First-principles data

YSnGe [Cmcm, orthorhombic], (041) facet | r2SCAN | γ$_{surf}$ 0.8 J/m²
Sr$_{2}$YAlO$_{5}$ [Imma, orthorhombic] | r2SCAN | ρ 4.60 g/cm3 | energy above the lowest-energy combination of other phases 73 meV atom⁻¹ | cohesive energy of the solid 6.14 eV atom⁻¹
Cu3S8 [R-3] | r2SCAN+rVV10 | shear modulus G 30 GPa | elastic modulus 78 GPa
TlGa$_{5}$(OH)$_{6}$F$_{12}$ [P$\bar{1}$, triclinic] | r2SCAN | self-trapping energy of the hole polaron 1.35 eV | ε$_{STH}$ − ε$_{VBM}$ 3.08 eV
Ni$_{2}$V$_{4}$MoO$_{15}$ [C2/m, monoclinic], (001) facet | HSE06, with the vacuum from r2SCAN+rVV10 | HSE06 electron affinity of the most stable surface 6.33 eV
perovskite lanthanum lutetium oxide | r2SCAN+U ΔSCF, scaled to measurement | Ce³⁺ 4f→5d_1 excitation energy 3.84 eV | photon energy of Ce(III) 5d-4f luminescence 3.35 eV
Ti$_{2}$Pt$_{3}$B$_{6}$ [R$\bar{3}$m, rhombohedral], ISPIN = 1 | r2SCAN | ρ 11.16 g/cm3 | cohesive energy of the solid 6.28 eV atom⁻¹ | electronic DOS g(E$_{F}$) 0.419 per eV per atom
WMoN4H4 [P-6m2] | r2SCAN+rVV10 | ρ 7.05 g/cm3 | energy above the lowest-energy combination of other phases 0 meV atom⁻¹ | cohesive energy of the solid 4.86 eV atom⁻¹
Be2FeAl3O8 [P21/m] | r2SCAN+U | K$_{0}$ 228 GPa
Ni$_{2}$Pd$_{4}$Pt$_{3}$ [Cmmm, orthorhombic], (001) facet | r2SCAN | γ$_{surf}$ 2.0 J/m²
Sc$_{4}$W$_{4}$C$_{7}$ [R3m, rhombohedral] | r2SCAN | shear modulus G 157 GPa | elastic modulus 377 GPa
inverse spinel MgGa2O4 [Imma] | r2SCAN | ρ 5.34 g/cm3 | energy above the lowest-energy combination of other phases 5 meV atom⁻¹ | cohesive energy of the solid 5.04 eV atom⁻¹ [experimental value: MgGa2O4 (spinel, Fd-3m): density = 5.317 g/cm³ (single crystal, X-ray density)]
Fr$_{3}$SbTe$_{3}$ [R3m, rhombohedral] | r2SCAN+D4 | magnetic moment 0.0 μB per atom
Ta$_{13}$Fe$_{2}$ [Pnnm, orthorhombic] | r2SCAN | theoretical E$_{g}$ 0.0 eV
Hf$_{2}$Ta$_{4}$Rh$_{5}$Ir$_{2}$Sb$_{7}$ [C2, monoclinic], (100) facet | r2SCAN | γ$_{surf}$ 1.7 J/m²
ordered Sr$_{1.5}$Ca$_{0.5}$Pt [C2/m, monoclinic] | r2SCAN | K$_{0}$ 28 GPa
PrMnB$_{4}$ [I4/mmm, tetragonal] | r2SCAN | ρ 5.93 g/cm3 | energy above the lowest-energy combination of other phases 37 meV atom⁻¹ | electronic DOS g(E$_{F}$) 0.19 per eV per atom
Zr$_{4}$Si$_{4}$As$_{2}$SeS [P4mm, tetragonal] | r2SCAN | atomic volume 18 Å3/atom
Be$_{2}$(BO$_{3}$)F [Pbca, orthorhombic], point defect $\mathrm{v_{O}}^{0}$ | r2SCAN | vacancy-induced change in total magnetic moment 0.00 Bohr magnetons
Rb$_{2}$SnBr$_{4}$ [Cmmm, orthorhombic] | r2SCAN+rVV10 | ρ 3.33 g/cm3 | energy above the lowest-energy combination of other phases 63 meV atom⁻¹ | cohesive energy of the solid 3.05 eV atom⁻¹
PbZn$_{3}$S$_{4}$ [I$\bar{4}$2m, tetragonal] | r2SCAN+rVV10 | magnetic moment 0.0 μB per atom
TiRh3Ga2 [Cmme] | r2SCAN | magnetic moment 0.0 μB per atom
disodium tetrahydrogen orthotellurate [C2/m, monoclinic] | r2SCAN+rVV10 | K$_{0}$ 45 GPa
CaMg$_{2}$Cd$_{6}$ [Immm, orthorhombic] | r2SCAN+rVV10 | ρ 6.21 g/cm3 | energy above the lowest-energy combination of other phases 40 meV atom⁻¹ | cohesive energy of the solid 1.70 eV atom⁻¹ | electronic DOS g(E$_{F}$) 0.28 per eV per atom
tetragonal LiYO2 [I41/amd] | r2SCAN | ρ 4.16 g/cm3 | energy above the lowest-energy combination of other phases 32 meV atom⁻¹ | cohesive energy of the solid 5.99 eV atom⁻¹ [experimental value: LiYO2 (phase not stated): density = 4.12 g/cm³]
Hf$_{3}$AuGa [Pmn2$_{1}$, orthorhombic] | r2SCAN | atomic volume 20 Å3/atom
Ca$_{3}$CuAu$_{6}$Ge$_{4}$ [Imm2, orthorhombic], (132) facet | r2SCAN | γ$_{surf}$ 0.8 J/m²
TaNi4Be [R3m], (20-25) surface, no spin | r2SCAN | γ$_{surf}$ 2.8 J/m²
ordered Zr$_{0.5}$Ti$_{0.5}$Se$_{2}$ [P2/m, monoclinic] | vdW-DF3-opt2 | magnetic moment 0.0 μB per atom
Ti2AuN [P4/nmm] | r2SCAN (remark: the magnetic order is undecided) | magnetic moment 0.1 μB per atom
ScTaO4 [P21/c] | r2SCAN | atomic volume 12 Å3/atom
Na$_{2}$Pt$_{3}$P [R$\bar{3}$m, rhombohedral] | r2SCAN | formation energy per atom -0.6 eV atom⁻¹